AlZr (Cmcm), vacancy-mediated Zr self-diffusion jump, jump vector (0, 0, 1) in fractional coordinates, jump length 4.27 Å / r²SCAN + a wind-force scattering model (remark: this method missed its lab check; may depend on the cell's size; its sign is often wrong in transition metals) / K (= Z*_w·ρ, j ∥ jump direction, negative along the electron flow) -372 μΩ·cm
titanium disilicide (TiSi2) (Cmcm), vacancy-mediated Si self-diffusion jump, jump distance 3.15 Å, (Δx, Δy, Δz) = (0, -0.19, 0.5) fractional, start: Si on 4c, d_NN(Si-Si) = 2.38 Å, end: Si on 4c, d_NN(Si-Si) = 2.51 Å / PBEsol + a wind-force scattering model (remark: the same calculation in r2SCAN missed its lab check; the scattering model may not suit this case; the calculated sign isn't robust; its sign is often wrong in transition metals) / K (= Z*_w·ρ, j ∥ jump direction, negative along the electron flow) -12 μΩ·cm
Al (Fm-3m), jump of one solute Ir atom into a neighboring Al vacancy, 2.83 Å jump with fractional vector 0, 0.5, 0.5 / PBEsol + a wind-force scattering model (remark: the same calculation in r2SCAN missed its lab check) / K (= Z*_w·ρ, j ∥ jump direction, negative along the electron flow) -675 μΩ·cm
tantalum (Ta) (Im-3m), exchange of a solute Co atom with a neighboring Ta vacancy, jump vector (0.5, 0.5, 0.5) in fractional coordinates, jump length 2.86 Å / PBEsol + a wind-force scattering model (remark: the same calculation in r2SCAN missed its lab check; its sign is often wrong in transition metals) / K (= Z*_w·ρ, j ∥ jump direction, negative along the electron flow) 72 μΩ·cm
tungsten (W) (Im-3m), exchange of a solute Ru atom with a neighboring W vacancy, jump vector (0.5, 0.5, 0.5) in fractional coordinates, jump length 2.74 Å / RPBE + a wind-force scattering model (remark: the same calculation in r2SCAN missed its lab check; its sign is often wrong in transition metals) / K (= Z*_w·ρ, j ∥ jump direction, negative along the electron flow) -342 μΩ·cm
ruthenium (Ru) (P6_3/mmc), exchange of a solute Mo atom with a neighboring Ru vacancy, jump vector (1, 1, 0) in fractional coordinates, jump length 2.7 Å / RPBE + a wind-force scattering model (remark: the same calculation in r2SCAN missed its lab check; its sign is often wrong in transition metals) / K (= Z*_w·ρ, j ∥ jump direction, negative along the electron flow) 165 μΩ·cm
platinum silicide (PtSi) (Pnma), vacancy-mediated Si self-diffusion jump, jump vector (0, -1, 0) in fractional coordinates, jump length 3.61 Å / LAK + a wind-force scattering model (remark: the same calculation in r2SCAN missed its lab check; the crystal distorts easily, so it may depend on the cell; its sign is often wrong in transition metals) / K (= Z*_w·ρ, j ∥ jump direction, negative along the electron flow) -162 μΩ·cm
rhodium (Rh) (Fm-3m), exchange of a solute Ru atom with a neighboring Rh vacancy, jump vector (0, 0.5, 0.5) in fractional coordinates, jump length 2.69 Å / r²SCAN + a wind-force scattering model (remark: this method missed its lab check; not relaxed in its magnetic state; its sign is often wrong in transition metals) / K (= Z*_w·ρ, j ∥ jump direction, negative along the electron flow) 56 μΩ·cm
Rh2Si (Pnma), jump of one host Rh atom into a neighboring Rh vacancy, 2.77 Å jump with fractional vector 0.32, -0.5, 0.13, from the 4c Rh site whose nearest neighbor is Si at 2.47 Å to the 4c Rh site whose nearest neighbor is Si at 2.39 Å / LAK + a wind-force scattering model (remark: the same calculation in r2SCAN missed its lab check; its sign is often wrong in transition metals) / K (= Z*_w·ρ, j ∥ jump direction, negative along the electron flow) -258 μΩ·cm
Os2Al3 (I4/mmm), jump of one host Os atom into a neighboring Os vacancy, 3.03 Å jump with fractional vector 0, 0, 0.21 / LAK + a wind-force scattering model (remark: the same calculation in r2SCAN missed its lab check; its sign is often wrong in transition metals) / K (= Z*_w·ρ, j ∥ jump direction, negative along the electron flow) -232 μΩ·cm
niobium (Nb) (Im-3m), exchange of a solute Al atom with a neighboring Nb vacancy, jump vector (0.5, 0.5, 0.5) in fractional coordinates, jump length 2.86 Å / LAK + a wind-force scattering model (remark: the same calculation in r2SCAN missed its lab check; its sign is often wrong in transition metals) / K (= Z*_w·ρ, j ∥ jump direction, negative along the electron flow) 63 μΩ·cm
Mo3Al8 (C2/m), vacancy-mediated Mo self-diffusion jump, 3.63 Å hop between equivalent Mo(4i) sites, fractional vector (0, -1, 0), β = 101° / RPBE + a wind-force scattering model (remark: the same calculation in r2SCAN missed its lab check; the scattering model may not suit this case; may be far off, as the crystal has few carriers; the calculated sign isn't robust; its sign is often wrong in transition metals) / K (= Z*_w·ρ, j ∥ jump direction, negative along the electron flow) 383 μΩ·cm
pentatitanium trisilicide (Ti5Si3) (P6_3/mcm), vacancy-mediated Ti self-diffusion jump, Ti(6g) → equivalent site, jump length 3.16 Å, fractional displacement (0, 0.25, 0.5) / RPBE + a wind-force scattering model (remark: the same calculation in r2SCAN missed its lab check; may be far off, as the crystal has few carriers; rough, as the atom's moment jumps along the path; not relaxed in its magnetic state; its sign is often wrong in transition metals) / K (= Z*_w·ρ, j ∥ jump direction, negative along the electron flow) 185 μΩ·cm
AlCu (C2/m), vacancy-mediated Cu self-diffusion jump, Cu(2a) → Cu(4i) jump, d = 2.54 Å, fractional displacement (0.26, 0, 0.24), 4i site with nearest neighbor Al at 2.38 Å, β = 125° / PBEsol + a wind-force scattering model (remark: the same calculation in r2SCAN missed its lab check) / K (= Z*_w·ρ, j ∥ jump direction, negative along the electron flow) -91 μΩ·cm
Cu (Fm-3m), jump of one solute Sb atom into a neighboring Cu vacancy, 2.53 Å jump with fractional vector 0, 0.5, 0.5 / PBEsol + a wind-force scattering model (remark: the same calculation in r2SCAN missed its lab check) / K (= Z*_w·ρ, j ∥ jump direction, negative along the electron flow) -315 μΩ·cm
Al3Ni2 (P-3m1), vacancy-mediated Al self-diffusion jump, Al(1a) → Al(2d) jump, d = 2.88 Å, fractional displacement (0.33, 0.67, -0.35) / LAK + a wind-force scattering model (remark: the same calculation in r2SCAN missed its lab check; its sign is often wrong in transition metals) / K (= Z*_w·ρ, j ∥ jump direction, negative along the electron flow) -96 μΩ·cm